GGA-PBEsol gives AlN (P63mc) (wurtzite structure, in tension along [10-10], other stresses relaxed) a true tensile stress σ at ε = 1% of 3.16 GPa, a true tensile stress σ at ε = 2.5% of 7.88 GPa, a true tensile stress σ at ε = 5% of 15.6 GPa, a true tensile stress σ at ε = 7.5% of 22.7 GPa, a true tensile stress σ at ε = 10% of 29.2 GPa and a true tensile stress σ at ε = 12.5% of 34.8 GPa.
RPBE gives an ordered alloy with C on 1 of 32 Si sites in Si (Fd-3m) (neutral Si31C cell of symmetry I-43m, in tension along [111], other stresses relaxed) a true tensile stress σ at ε = 1% of 1.78 GPa, a true tensile stress σ at ε = 2.5% of 4.36 GPa, a true tensile stress σ at ε = 5% of 8.35 GPa, a true tensile stress σ at ε = 7.5% of 11.8 GPa, a true tensile stress σ at ε = 8.8% of 13.4 GPa and a true tensile stress σ at ε = 10% of 14.7 GPa.
GGA-PBEsol gives an ordered alloy with C on 1 of 8 Ga sites in GaAs (F-43m) (neutral Ga7CAs8 cell of symmetry F-43m, in tension along [111], other stresses relaxed) a true tensile stress σ at ε = 1% of 1.15 GPa, a true tensile stress σ at ε = 2.5% of 2.80 GPa, a true tensile stress σ at ε = 5% of 5.21 GPa, a true tensile stress σ at ε = 6.2% of 6.04 GPa, a true tensile stress σ at ε = 7.5% of 6.62 GPa and a true tensile stress σ at ε = 10% of 7.33 GPa.